Calculated properties

## C17H12Cl2FeO (#2)
r2SCAN + SOC results
hole-band spin splitting: 0.00 meV
valence-band spin-splitting strength αv: 0.00 eV Å
spin-orbit-induced spin splitting in the conduction band: 0.00 meV
CB spin-splitting coefficient α: 0.00 eV Å

## α-Ba2P2O7
r2SCAN + SOC results
hole-band spin splitting: 0.00 meV
valence-band spin-splitting strength αv: 0.00 eV Å
spin-orbit-induced spin splitting in the conduction band: 0.00 meV
CB spin-splitting coefficient α: 0.00 eV Å

## Au1 Bi2 Np1 O8 (#2)
r2SCAN + SOC results
hole-band spin splitting: 0.00 meV
valence-band spin-splitting strength αv: 0.00 eV Å
spin-orbit-induced spin splitting in the conduction band: 0.00 meV
CB spin-splitting coefficient α: 0.00 eV Å

## RbY2InS4 (P-6m2)
r2SCAN + SOC results
hole-band spin splitting: 0.00 meV
spin-orbit-induced spin splitting in the conduction band: 150 meV

## Ag1 Ga2 O6 P1 (#15)
r2SCAN + SOC results
hole-band spin splitting: 0.00 meV
valence-band spin-splitting strength αv: 0.00 eV Å
spin-orbit-induced spin splitting in the conduction band: 0.00 meV
CB spin-splitting coefficient α: 0.00 eV Å

## Ca2 Na2 O6 W1 (#12)
r2SCAN + SOC results
hole-band spin splitting: 0.00 meV
valence-band spin-splitting strength αv: 0.00 eV Å
spin-orbit-induced spin splitting in the conduction band: 0.00 meV
CB spin-splitting coefficient α: 0.00 eV Å

## Ca1 Li1 P1 (#62)
r2SCAN + SOC results
hole-band spin splitting: 0.00 meV
valence-band spin-splitting strength αv: 0.00 eV Å
spin-orbit-induced spin splitting in the conduction band: 0.00 meV
CB spin-splitting coefficient α: 0.00 eV Å

## As2 K1 Rb1 Zn2 (#164)
r2SCAN + SOC results
hole-band spin splitting: 0.00 meV
valence-band spin-splitting strength αv: 0.00 eV Å
spin-orbit-induced spin splitting in the conduction band: 0.00 meV
CB spin-splitting coefficient α: 0.00 eV Å

## Na6CrP4 (P63mc)
r2SCAN + SOC results
hole-band spin splitting: 0.00 meV
spin-orbit-induced spin splitting in the conduction band: 0.00 meV

## Ga2 Po5 (#87)
r2SCAN + SOC results
hole-band spin splitting: 0.00 meV
valence-band spin-splitting strength αv: 0.00 eV Å
spin-orbit-induced spin splitting in the conduction band: 0.00 meV
CB spin-splitting coefficient α: 0.00 eV Å

## Ag3 Cl1 F2 (#59)
r2SCAN + SOC results
hole-band spin splitting: 0.00 meV
valence-band spin-splitting strength αv: 0.00 eV Å
spin-orbit-induced spin splitting in the conduction band: 0.00 meV
CB spin-splitting coefficient α: 0.00 eV Å

## C1 F1 Fr1 O3 Pb1 (#187)
r2SCAN + SOC results
hole-band spin splitting: 11 meV
spin-orbit-induced spin splitting in the conduction band: 320 meV

## Cs1 H4 K1 Pd1 (#119)
r2SCAN + SOC results
hole-band spin splitting: 30 meV
spin-orbit-induced spin splitting in the conduction band: 0.00 meV

## Ca2 I2 Po1 (#164)
r2SCAN + SOC results
hole-band spin splitting: 0.00 meV
valence-band spin-splitting strength αv: 0.00 eV Å
spin-orbit-induced spin splitting in the conduction band: 0.00 meV
CB spin-splitting coefficient α: 0.00 eV Å

## Ga1 I3 (#14)
r2SCAN + SOC results
hole-band spin splitting: 0.00 meV
valence-band spin-splitting strength αv: 0.00 eV Å
spin-orbit-induced spin splitting in the conduction band: 0.00 meV
CB spin-splitting coefficient α: 0.00 eV Å

## La1 Na1 O6 Ti2 (#31)
r2SCAN + SOC results
hole-band spin splitting: 0.00 meV
spin-orbit-induced spin splitting in the conduction band: 9 meV
CB spin-splitting coefficient α: 0.19 eV Å

## P1 S1 Sc1 Se3 (#2)
r2SCAN + SOC results
hole-band spin splitting: 0.00 meV
valence-band spin-splitting strength αv: 0.00 eV Å
spin-orbit-induced spin splitting in the conduction band: 0.00 meV
CB spin-splitting coefficient α: 0.00 eV Å

## Ca6 F2 I1 N3 (#164)
r2SCAN + SOC results
hole-band spin splitting: 0.00 meV
valence-band spin-splitting strength αv: 0.00 eV Å
spin-orbit-induced spin splitting in the conduction band: 0.00 meV
CB spin-splitting coefficient α: 0.00 eV Å

## 2H-LiNbSe2
r2SCAN + SOC results
hole-band spin splitting: 0.00 meV
valence-band spin-splitting strength αv: 0.00 eV Å
spin-orbit-induced spin splitting in the conduction band: 0.00 meV
CB spin-splitting coefficient α: 0.00 eV Å

## Ca3MgO4 (Pmmm)
r2SCAN + SOC results
hole-band spin splitting: 0.00 meV
valence-band spin-splitting strength αv: 0.00 eV Å
spin-orbit-induced spin splitting in the conduction band: 0.00 meV
CB spin-splitting coefficient α: 0.00 eV Å

## NaCa2SbCl8 (P2/m)
r2SCAN + SOC results
hole-band spin splitting: 0.00 meV
valence-band spin-splitting strength αv: 0.00 eV Å
spin-orbit-induced spin splitting in the conduction band: 0.00 meV
CB spin-splitting coefficient α: 0.00 eV Å

## C18H15NO3 (P-1)
r2SCAN + SOC results
hole-band spin splitting: 0.00 meV
valence-band spin-splitting strength αv: 0.00 eV Å
spin-orbit-induced spin splitting in the conduction band: 0.00 meV
CB spin-splitting coefficient α: 0.00 eV Å

## Br6 K5 Tl1 (#12)
r2SCAN + SOC results
hole-band spin splitting: 0.00 meV
valence-band spin-splitting strength αv: 0.00 eV Å
spin-orbit-induced spin splitting in the conduction band: 0.00 meV
CB spin-splitting coefficient α: 0.00 eV Å

## Bi1 K2 Sc1 Te4 (#10)
r2SCAN + SOC results
hole-band spin splitting: 0.00 meV
valence-band spin-splitting strength αv: 0.00 eV Å
spin-orbit-induced spin splitting in the conduction band: 0.00 meV
CB spin-splitting coefficient α: 0.00 eV Å